| compound | symmetry | system | theory | remark | result | experimental value |
|---|---|---|---|---|---|---|
| Ge | - | - | optB86b-vdW | - | density of states within about 0.2 eV of the Fermi level 0.033 states/eV per atom; shear modulus (Hill average) 41.67 GPa; Young's modulus (Hill average) 101.8 GPa; elastic constant C11 102.1 GPa; elastic constant C12 40.23 GPa; elastic constant C44 50.87 GPa | shear modulus = 54.6 GPa, Young's modulus = 136 GPa (diamond, isotropic polycrystal average), C11 = 124 GPa (diamond, 298 K, ultrasound), C12 = 48.3 GPa (diamond, 300 K), C44 = 66.7 GPa (diamond, 298 K) |
| AuBr | P42/ncm, #138 | -1.5% uniaxial strain along [100] | revPBE+D3(BJ) | - | computed band gap 1.68 eV | - |
| PtHfSe2Te2 | - | 2D form, +0.75% biaxial strain in its plane | LDA | doubtful | electron affinity 4.84 eV | - |
| ordered WGe0.5Si1.5 | Cmmm, #65 | - | PBEsol | - | longest distance from W to its first shell of neighbours 2.663 Å | - |